Computed values

formula & symmetry & functional & volume per atom [A^3/atom] \\
\hline
tetragonal Ag$_4$TiTe$_4$ & I$\bar{4}$2m & r2SCAN+rVV10 & 28.8 \\